Computed values

Compound & Space group & Case & Functional & Remark & Result \\
\hline
sinoite (Si$_{2}$N$_{2}$O) & - & Vac$_{O}$-H$_{i}$ complex, charge -1, atom: N with 3 Si at 1.69 to 2.02 Å, 2.6 Å from the defect & r2SCAN ΔSCF & such values missed their lab check & core-level N 1s binding-energy shift (relative to the perfect crystal) -1.65 eV; initial-state part of the N 1s shift (relative to the perfect crystal) -1.27 eV; final-state (screening) part of the N 1s shift (relative to the perfect crystal) -0.38 eV \\
RhSi & Pnma & interstitial H, under 1 bar of H2, if no compound forms & r²SCAN & not checked against measurements & log10 of the solubility in H atoms per host atom (100 °C) -12.6; log10 of the solubility in H atoms per host atom (400 °C) -8.5; log10 of the solubility in H atoms per host atom (800 °C) -6.5 \\
gaseous SiF3(NHMe)⁻ & - & doublet, anion of: trifluoro(methylamino)silane & ωB97X-D3(BJ) & the ion is at best metastable & highest Hirshfeld spin population on one F atom 0.10; Hirshfeld spin population on the methylamido ligand 0.05 \\
intermediate in the aqueous oxidation of the Si-Si bond of Si(SiH3)(CH3)(OH)-SiH3 (a cluster model of silicon with carbon) by H2O2 & - & 3 further explicit waters, etchant at 1 mol/L, multistep oxidation; at this point: adduct & ωB97M-V/SMD//B3LYP-D4 & - & Si-Si Wiberg bond order (bond to the leaving group) 0.85; intrinsic atomic orbital charge on the central Si 1.05 e; intrinsic atomic orbital charge on the leaving Si 0.27 e \\
AlSb & - & As$_{Sb}$ defect & DD-RSH-CAM & - & only stable charge 0.00 e \\
CoSi2 & Fm-3m & free-standing 1.84 nm thick (111) film, 18 atomic layers, both faces Si-terminated and cut 0.77 Å above the next Co layer, with 8.2 N atoms/nm² adsorbed in an ordered layer on the top face & RPBE on rescaled r2SCAN geometries & this method missed its lab check on elements' work functions & work function (mean of the top and bottom faces) 5.00 eV \\
H-covered Ge(110) & - & reaction SiHCl3(g) + H* → SiHCl2* + HCl(g) (exchange with a surface group; the two bonds swap partners) at a surface Ge atom, 1.36 nm² cell & transition-state theory on RPBE//r2SCAN+rVV10 & not checked against measurements & log10 of the rate of crossing the barrier in s⁻¹ (from the gas at 1 Torr, per free site, 300 °C) -21.4; log10 of the rate of crossing the barrier in s⁻¹ (from the gas at 1 Torr, per free site, 400 °C) -17.9; log10 of the rate of crossing the barrier in s⁻¹ (from the gas at 1 Torr, per free site, 500 °C) -15.2 \\
AlN(10$\bar{1}$0) with NH$_{2}$ and H coadsorbed one per site on all first-layer Al and N atoms respectively & - & band of the symmetric N-H stretch of weakly hydrogen-bonded NH2 bonded to Al and Mo (one mode per cell) at the reacting site after the step N-H* + MoO2Cl2 → N-MoO2Cl* + HCl, 0.9 nm² cell & rev-vdW-DF2 & the product may have lower forms & mean length of the stretching bonds 1.032 Å \\
polar Pca2₁ Hf$_{0.5}$Zr$_{0.5}$O$_{2}$ containing Gd on 6.25% of cation sites together with compensating O-site vacancies on 1.56% of O sites & - & (001) film at -3% biaxial strain, one quasi-random Hf15Zr15Gd2O63 cell, uniform polarization reversal through the tetragonal structure & PBEsol & not checked against measurements & switching barrier 45.8 meV per formula unit; energy of the reversed state relative to the start, with the dopants left in place 23.7 meV per formula unit; spontaneous polarization (half the charge switched along c) 56.9 μC/cm² \\
Mo at the (11-22)[1-100] symmetric tilt grain boundary in hcp Ru & - & substituting for Ru, 1.06 solute atoms per nm² & r²SCAN & - & shortest Mo-Ru distance 2.66 Å; Bader charge of the Mo solute 0.84 e; expansion normal to the boundary, relative to the clean one 0.01 Å \\
gaseous bis(cyclopentadienyl)dimethyltitanium (TiCp2Me2) & - & C atom (bonded to 3 H and Ti; one of 2 alike), isolated molecule & RPBE ΔSCF on r2SCAN+rVV10 geometries & - & core-level C 1s binding energy (from the vacuum level, calibrated to one measured line) 288.31 eV; core-level C 1s binding-energy shift (relative to C bonded to 4 H in gaseous CH4) -2.53 eV \\
amorphous indium gallium zinc oxide with an atomic ratio of In:Ga:Zn = 1:1:4 & - & O atom (of a hydroxyl; neighbours Zn at 2.01 Å (which has 4 O), In at 2.19 Å (6 O), Zn at 2.28 Å (5 O); H at 0.974 Å; 0.97 Å from the defect) at an O vacancy holding two H (charge +2; as one H on metal and a hydroxyl; the missing O was bonded to 2 Ga and 1 Zn; nearest metals Ga at 1.8 Å, Zn at 1.9 Å, Ga at 2.0 Å, Ga at 3.2 Å and Ga at 3.4 Å) & LAK on r2SCAN geometries & such values missed their lab check; a learned potential made the glass & quadrupole coupling C_Q of ¹⁷O -5.97 MHz; field-gradient asymmetry η 0.62 \\
Co(0001), with a full layer of H in fcc hollows & - & band of the in-plane vibration of H bonded to three Co (the 2nd highest in wavenumber of 4 such; 19 modes per cell), 0.8 nm² cell & PBEsol & such values missed their lab check in r2SCAN+rVV10 & harmonic wavenumber (intensity-weighted mean) 1058 cm-1 \\
gas-phase dissociation InMe2I → InMeI + CH3 & - & - & PBE0-D3(BJ)//ωB97X-D3(BJ) & not checked against measurements & bond dissociation energy at 0 K 2.52 eV \\
C & Fd-3m & Ge on C's site next to O on C's site, in its lowest form at each charge & HSE06 & - & lowest principal value of the elastic dipole (positive if it expands the crystal) (charge +1, Fermi level at the valence band top) 23.2 eV; middle principal value of the elastic dipole (positive if it expands the crystal) (charge +1, Fermi level at the valence band top) 33.8 eV; highest principal value of the elastic dipole (positive if it expands the crystal) (charge +1, Fermi level at the valence band top) 55.5 eV \\
Cu2O & Pn-3m & C on O's site, with the pure elements as reservoirs & rev-vdW-DF2 with HSE06 band edges & not checked against measurements & formation energy with Fermi level in mid gap 4.71 eV; most stable charge with Fermi level in mid gap 0.00 e \\
SrTiO$_{3}$–CaTiO$_{3}$ perovskite superlattice with (111) orientation & - & 1 and 1 cation planes in turn, stress-free, space group Pmn21, pseudocubic axes a ≤ b ≤ c, single domain at 0 K and fixed strain & LDA & the same calculation in r2SCAN+rVV10 missed its lab check; functionals disagree over twofold along one direction; the cell is polar, so this may be a frozen ferroelectric's response; omits the quantum motion that keeps real SrTiO3 non-polar & mean static permittivity 195; static permittivity normal to the layers 166; static permittivity along a 240; static permittivity along b 172; static permittivity along c 172 \\
gas-phase reaction NbH5 + NH3 → NbH4(NH2) + H2 & - & - & PBE0-D3(BJ) & not checked against measurements & reaction enthalpy at 298 K -139.2 kJ/mol; reaction entropy at 298 K and 1 bar -34 J/(mol K) \\
single Au atom on freestanding 1T-HfSe$_{2}$ monolayer with one Se vacancy in the top Se layer & - & where it lands from above & r2SCAN+rVV10 & - & Bader charge of Au -0.66 e; shortest Au-Hf distance 2.80 Å \\
aqueous conversion of [In(C5H10NO2S)(H2O)4]²⁺ (pentagonal bipyramidal, singlet, ligand bound by 1 amine N, 1 carboxyl O and 1 thioether S) to [In(C5H10NO2S)(H2O)3]²⁺ (octahedral, singlet, ligand bound by 1 amine N, 1 carboxyl O and 1 thioether S) & - & balanced by liquid water; ligand, in any protonation state: L-methioninate & ωB97M-V/SMD//B3LYP-D4 with no outer waters & not checked against measurements & standard Gibbs energy change at 25 °C -7.9 kJ/mol \\
aqueous conversion of [Ce(C2H6O7P2)(H2O)7]²⁺ (tricapped trigonal prismatic, singlet, ligand bound by 2 phosphoryl O, protonated at alcohol O and phosphoryl O ×2) to [Ce(C2H7O7P2)(OH)(H2O)6]²⁺ (tricapped trigonal prismatic, singlet, ligand bound by 2 phosphoryl O, protonated at alcohol O and phosphoryl O ×3) & - & balanced by liquid water; ligand, in any protonation state: 1-hydroxyethane-1,1-diphosphonate & r2SCAN-D4/SMD//B3LYP-D4 with no outer waters & not checked against measurements & standard Gibbs energy change at 25 °C 16.4 kJ/mol \\
single oxygen vacancy near the interface between (100)-oriented orthorhombic Hf$_{0.5}$Zr$_{0.5}$O$_{2}$ and the amorphous SiO$_{2}$ beneath it & - & 4.5 Å into the orthorhombic Hf0.5Zr0.5O2 from interface 1, at a site bonded to 2 Hf + 1 Zr, Fermi level at the VBM of orthorhombic Hf0.5Zr0.5O2, against O2 molecules & r²SCAN & one site in one model; not checked against measurements & formation energy (charge +2) 0.06 eV; formation energy (charge +1) 3.28 eV; formation energy (charge 0) 6.73 eV \\
conversion of adsorbed Ir(C$_{2}$H$_{5}$)F$_{5}$ and adsorbed hydrogen into adsorbed IrF$_{5}$ and adsorbed C$_{2}$H$_{6}$ on Ir(111) & - & - & r2SCAN+rVV10//rev-vdW-DF2 & the same calculation in rev-vdW-DF2 missed its lab check; the saddle is only one stage's, and another may be higher; DFT didn't follow the whole path; further bonds break past the saddle & activation barrier from the separately adsorbed reactants 1.25 eV \\
amorphous In2O3 & - & In atom (bonded to 5 O at 2.08 to 2.27 Å) (the lower in coupling of 2 such), defect-free, quenched sample 2 & LAK on r2SCAN geometries & such values missed their lab check, which had only other elements; a learned potential made the glass & quadrupole coupling C_Q of ¹¹⁵In -167 MHz \\
gas-phase dissociative ionization e⁻ + Ir(EtCp)(C2H4) → Ir(C2H4)⁺ + EtCp + 2 e⁻ & - & - & r2SCAN-D4//ωB97X-D3(BJ) & not checked against measurements & thermochemical threshold energy at 0 K 11.46 eV \\
AlNi & Pm$\bar{3}$m & O$_{i}$ defect, another low site, O next to 2 Al and 4 Ni, 1.43 Å from the nearest ideal Al site & r²SCAN & rough, from a coarse k-mesh & relaxation volume 11.0 Å³ \\
amorphous Ta2O5 & - & reaction Ta-O + NH3 → Ta-NH2 + H-O of one molecule with one Ta-O bond, at one 2.07 Å bond picked as typical, with the attacked Ta bonded to 6 O, and the leaving O to 3 Ta at angles of 106° and 106° to the bond & transition-state theory on r2SCAN+rVV10 & not checked against measurements; a learned potential made the glass; other bonds change too; includes the molecule's move from another atom, where it may react more easily; rough, as the saddle's unstable mode wasn't resolved; the attacked bond doesn't fully break; a higher saddle may lie on the way; no tunnelling or back reaction & log10 of the prefactor in s⁻¹ (including the zero-point term, 25 °C) 14.8; log10 of the prefactor in s⁻¹ (including the zero-point term, 400 °C) 13.8; log10 of the prefactor in s⁻¹ (including the zero-point term, 900 °C) 13.6 \\
GaAs & - & P$_{Ga}$ defect, with the pure elements as reservoirs & r2SCAN with HSE06 band edges & not checked against measurements & formation energy with Fermi level in mid gap 2.71 eV; most stable charge with Fermi level in mid gap 1 e \\
Hf(NH$_{2}$)Br* → Hf(NH)Br* + H* on Hf/N-terminated HfN(100) & - & - & rev-vdW-DF2 & this method puts whole depositions too far uphill; the program warned about an electronic state & reaction energy (each species adsorbed separately) -0.30 eV \\
amorphous Si$_{3}$N$_{4}$ film surface with NH$_{2}$ and NH site densities of 4.3 and 4.3 nm⁻², respectively & - & reaction [C2H2N3]* + HfCp(NMe2)3 → NMe2* + [C2H2N3]Hf(C5H5)(NMe2)2 (HfCp(NMe2)3 = (cyclopentadienyl)tris(dimethylamido)hafnium) at a full inhibitor layer of 1,2,4-triazole (bound by triazole + NH2* → C2H2N3* + NH3; 3.4 per nm²), 1.16 nm² cell & rev-vdW-DF2//r2SCAN+rVV10 & not checked against measurements; its edge-sharing tetrahedra may be unusually reactive; one patch of a glass that a learned potential made; the slab has a lower form & reaction energy (from the separated reactants to the adsorbed products) -1.67 eV \\
clean monoclinic HfO$_{2}$($\bar{1}$11) & - & ordered monolayer of the alcohol C8H18O (R-OH → RO* + H*, R = octyl, H* on a surface anion) & r2SCAN+rVV10 on rev-vdW-DF2 geometries & not checked against measurements; a small difference, which magnifies errors; at one density or more, protons moved, so the layer isn't quite the equation's product & reaction energy per added molecule (on going from 2.29 to 4.58 per nm², negative if favourable) -1.9 eV \\
antipolar orthorhombic Pbca Hf$_{0.5}$Zr$_{0.5}$O$_{2}$ with cation fractions of 12.5% gadolinium and 12.5% tantalum & - & stress-free, one quasi-random Hf12Zr12Gd4Ta4O64 cell & r2SCAN+rVV10 & - & volume per cation site 33.76 Å³ \\